Computed values

Task: estimate the r2SCAN meta-GGA result for Ge7Si9 (P3m1, #156).
Answer: calculated smallest direct gap 0.844 eV